DFT results

HSE06 gives Ac2RaO4 (space group Pnma) a calculated minimum vertical gap between the valence and conduction bands of 4.72 eV, a crystallographic density D_x of 8.86 g/cc and a formation energy ΔE_cp relative to the most competing phases of 7 meV atom⁻¹.
r2SCAN+rVV10 gives V3Te2Se (space group Pmma) a calculated minimum vertical gap between the valence and conduction bands of 0.65 eV.
r2SCAN+U gives Ti2GeO5 (space group Pca21) a calculated minimum vertical gap between the valence and conduction bands of 1.79 eV.
r2SCAN+U+rVV10 predicts that H3O2Fe2As4F25 (space group C2/m) has a calculated minimum vertical gap between the valence and conduction bands of 3.27 eV.
r2SCAN+U+rVV10 gives Sb2O6C2 (space group C2/m) a calculated minimum vertical gap between the valence and conduction bands of 2.72 eV.
HSE06 gives defect chalcopyrite Al2ZnTe4 a calculated minimum vertical gap between the valence and conduction bands of 2.57 eV.
HSE06 gives Mo2Ba3O9 (space group R-3c) a calculated minimum vertical gap between the valence and conduction bands of 4.27 eV.
r2SCANh gives W3Zn2O8 (space group P63mc) a calculated minimum vertical gap between the valence and conduction bands of 2.92 eV, a crystallographic density D_x of 9.40 g/cc and a formation energy ΔE_cp relative to the most competing phases of -14 meV atom⁻¹.
r2SCAN+U+rVV10 predicts that TiTaF7 (space group I4/mmm) has a calculated minimum vertical gap between the valence and conduction bands of 1.44 eV.
HSE06 predicts that Cs2AuBi (space group Cmme) has a calculated minimum vertical gap between the valence and conduction bands of 1.29 eV and a calculated band gap with SOC of 1.18 eV.
r2SCAN+U+rVV10 predicts that FeSnSe2O6 (space group P63/mmc) has a calculated minimum vertical gap between the valence and conduction bands of 2.60 eV.
r2SCAN+rVV10 predicts that Bi3Sb5Te3Se9 (space group P21/m) has a calculated minimum vertical gap between the valence and conduction bands of 0.40 eV.
r2SCAN+U predicts that Cu2Co3O5 (space group P3m1) has a calculated minimum vertical gap between the valence and conduction bands of 1.15 eV.
HSE06 predicts that AgInF4 (space group R-3m) has a calculated minimum vertical gap between the valence and conduction bands of 2.82 eV and a calculated band gap with SOC of 2.69 eV.
r2SCANh gives ScZn2LiS4 (space group P-3m1) a calculated minimum vertical gap between the valence and conduction bands of 3.45 eV, a crystallographic density D_x of 3.40 g/cc and a formation energy ΔE_cp relative to the most competing phases of 51 meV atom⁻¹.
HSE06 gives VSc2Te4 (space group Cm) a calculated minimum vertical gap between the valence and conduction bands of 0.95 eV and a calculated band gap with SOC of 0.63 eV.
HSE06 gives RuSr3O5 (space group P4/mbm) a calculated minimum vertical gap between the valence and conduction bands of 1.40 eV and a crystallographic density D_x of 5.63 g/cc.
r2SCAN+rVV10 gives Mn2SBr2 (space group R3m) a calculated minimum vertical gap between the valence and conduction bands of 2.25 eV.
r2SCAN+rVV10 predicts that BiMg2Se3F (space group R-3) has a calculated minimum vertical gap between the valence and conduction bands of 1.51 eV.
r2SCANh gives AgBF5 (space group P4/n) a calculated minimum vertical gap between the valence and conduction bands of 2.27 eV, a crystallographic density D_x of 4.02 g/cc and a formation energy ΔE_cp relative to the most competing phases of -48 meV atom⁻¹.
HSE06 gives PNF2 (space group Cmc21) a calculated minimum vertical gap between the valence and conduction bands of 7.66 eV.
r2SCAN predicts that Tl2MoSe4 (space group C2) has a calculated minimum vertical gap between the valence and conduction bands of 0.70 eV.
r2SCAN+U+rVV10 predicts that GaCoBiO6 (space group P321) has a calculated minimum vertical gap between the valence and conduction bands of 1.18 eV.
HSE06 gives Na2HfS3 (space group Cmcm) a calculated minimum vertical gap between the valence and conduction bands of 2.19 eV, a crystallographic density D_x of 3.66 g/cc and a formation energy ΔE_cp relative to the most competing phases of 128 meV atom⁻¹.
HSE06 predicts that Cr3CuS5 (space group Pna21) has a calculated minimum vertical gap between the valence and conduction bands of 1.12 eV.
r2SCAN+U gives ZrCo3O5 (space group Pc) a calculated minimum vertical gap between the valence and conduction bands of 1.52 eV.
HSE06 predicts that RuInO4 (space group I41md) has a calculated minimum vertical gap between the valence and conduction bands of 1.83 eV.
r2SCAN predicts that CoTiLiGe (space group F-43m) has a calculated minimum vertical gap between the valence and conduction bands of 1.83 eV and a calculated band gap with SOC of 1.40 eV.
HSE06 gives CoMoN2 (space group P63/mmc) a calculated minimum vertical gap between the valence and conduction bands of 1.46 eV.
r2SCAN predicts that Sr2RbAsI2 (space group P-3m1) has a calculated minimum vertical gap between the valence and conduction bands of 2.00 eV.
r2SCAN predicts that HgTeS3 (space group Cc) has a calculated minimum vertical gap between the valence and conduction bands of 1.65 eV.
HSE06 predicts that hexagonal FeSe (space group P63/mmc) has a calculated minimum vertical gap between the valence and conduction bands of 0.61 eV.